Simulation summary

* HfGe2SiO8 [Cmmm], +1.2% uniaxial strain along [010]: DFT-PBEsol d_max from Hf to its first coordination shell 2.062 Å, average strain perpendicular to the loading direction -0.093 %
* monoclinic hafnium zirconium titanium silicide HfZrTi2Si4 [#6], uniaxial strain ∥ [001]: +1.5%: DFT-PBE d_max from Hf to its first coordination shell 2.858 Å, average strain perpendicular to the loading direction -0.421 %
* monoclinic TiHfCN [#6], uniaxial strain ∥ [001]: -0.8%: DFT-r2SCAN d_max from Hf to its first coordination shell 2.295 Å, average strain perpendicular to the loading direction 0.159 %
* orthorhombic hafnium titanium silicide Hf3Ti5Si8 [#25], under 5 GPa: DFT-r2SCAN d_max from Hf to its first coordination shell 3.024 Å, (V − V0)/V0 -3.659 %
* HfMo2N3 [C2/m], +0.8% uniaxial strain along [010]: DFT-r2SCAN d_max from Hf to its first coordination shell 2.279 Å, average strain perpendicular to the loading direction -0.189 %
* orthorhombic HfO2 (hafnium dioxide) [#29], uniaxial strain ∥ [010]: +0.8%: DFT-PBEsol d_max from Hf to its first coordination shell 2.219 Å, average strain perpendicular to the loading direction -0.225 %
* HfTi3Si4 [Pmmm], -0.5% biaxial strain in the (001) plane: DFT-PBE d_max from Hf to its first coordination shell 2.913 Å, strain perpendicular to the (001) plane 0.439 %
* HfZr3O8 [Amm2], -4.5% uniaxial strain along [001]: DFT-PBE d_max from Hf to its first coordination shell 2.086 Å, average strain perpendicular to the loading direction 0.498 %